Calculated properties

DFT-LDA run on NbTiSn₂O₆ (P4/mmm) (remark: doubtful: it includes the strain energy of another functional's geometry) finished: E_form = -2.38 eV/atom
DFT (PBEsol) run on BiCaBa (I4/mmm) finished: E_form = -0.72 eV/atom
PET-MAD-S 1.6 (machine-learned potential) run on Hf₃Y₂C₄P (R3m) finished: E_form = -0.92 eV/atom
MS2 run on In₂BP₃ (P3m1) (remark: doubtful: it includes the strain energy of another functional's geometry) finished: E_form = 0.09 eV/atom
DFT-LDA run on CSi₂O₆ (C222) finished: E_form = -2.35 eV/atom
PBE+D3(BJ) run on MoHfSe₄ (P3̄m1) finished: E_form = -0.85 eV/atom
PET-OMat-S (machine-learned potential) run on Pt₂Pd₃Ge₂V₃ (P3m1) finished: E_form = -0.04 eV/atom
DFT (PBEsol) run on T2-Ta₅B₂Si finished: E_form = -0.72 eV/atom
SevenNet-0 (machine-learned potential) run on SnNiAg₂ (Fm3̄m) finished: E_form = 0.15 eV/atom
MACE-MPA-0 (machine-learned potential) run on Ti₂LaKO₆ (I4̄2m) finished: E_form = -3.16 eV/atom
PET-OMAD-S (machine-learned potential) run on ZnCdMgTe₃ (P3m1) finished: E_form = -0.52 eV/atom
PW91 run on ZnMg₄O₅ (I4/mmm) (remark: doubtful: it includes the strain energy of another functional's geometry) finished: E_form = -2.53 eV/atom
DFT (PBE) run on Ti₂PbSrO₆ (I4̄2m) finished: E_form = -2.73 eV/atom
SevenNet-0+D3(BJ) (machine-learned potential) run on AlInO₃ (R3) finished: E_form = -2.31 eV/atom
DFT (PBE) run on Sn₂AlCuO₆ (R3) finished: E_form = -1.63 eV/atom
r2SCAN+rVV10 run on orthorhombic stannous selenide (Pnma) finished: E_form = -0.48 eV/atom; vs measured: formation enthalpy = -88.7 kJ/mol (298.15 K)